Calculated properties

| Compound | Space group | System | Theory | Remark | Substitution energy [eV] |
|---|---|---|---|---|---|
| BaCuAs | No. 109 | Sb replacing As (Sb_As), substitution level 1/10 | r2SCAN | - | 0.34 |
| Ag2ZnSiS4 | Pc | O substituting for S (site 2 of 4), 1 in 16 | PBEsol | - | -1.55 |
| Y3BiO3 | No. 2 | Se replacing O (Se_O) (site 3 of 3), substitution level 1/12 | SevenNet-l3i5 (machine-learned potential) | - | 3.14 |
| α-TeVO4 | - | Ta replacing vanadium (Ta_V), substitution level 1/8 | PBEsol | - | -1.11 |
| In5Se6 | C2/m | Ga substituting for In (site 2 of 3), 1 in 15 | PBEsol | - | 0.23 |
| stannite-type Cu2HgGeS4 | - | P replacing Hg (P_Hg), substitution level 1/4 | SevenNet-l3i5 (machine-learned potential) | - | 1.41 |
| L12 Pd3Sn | - | Cr replacing Sn (Cr_Sn), substitution level 1/8 | optB88-vdW | doubtful: it includes the strain energy of another functional's geometry | 1.93 |
| In4GaAlN6 | R3 | C substituting for N (next to 4 In), 1 in 12 | vdW-DF-cx | doubtful: it includes the strain energy of another functional's geometry | 3.72 |
| Mg2Cu3Ge | P63/mmc | Li substituting for Mg, 1 in 12 | PBEsol | - | -0.03 |
| orthorhombic germanium selenide | - | O replacing Se (O_Se), substitution level 1/16 | MACE-MPA-0 (machine-learned potential) | doubtful: it includes the strain energy of another functional's geometry | -1.29 |
| In2AlSb3 | Cmc21 | Mg substituting for Al, 1 in 4 | PET-MAD-S 1.6 (machine-learned potential) | - | -0.88 |
| CZTS | No. 121 | Pt replacing Zn (Pt_Zn), substitution level 1/4 | r2SCAN | - | 2.43 |
| orthorhombic MgGeN2 | Pna21 | Cd substituting for Ge, 1 in 8 | HSE06 | doubtful: it includes the strain energy of another functional's geometry | 6.26 |
| ScRh2NiB | No. 123 | Ru replacing Rh (Ru_Rh), substitution level 1/12 | mBEEF | doubtful: it includes the strain energy of another functional's geometry | 0.88 |
| TiPd9Al2 | P4/mmm | Ag substituting for Pd (site 3 of 4), 1 in 36 | r2SCAN+SOC | doubtful: it includes the strain energy of another functional's geometry | 0.37 |
| manganese hexafluorotitanate | No. 225 | Cl replacing F (Cl_F), substitution level 1/24 | r2SCAN+rVV10 | doubtful: the cells may differ in a second way, such as a distortion that only some of them made, so their differences needn't come from the stated change | 1.96 |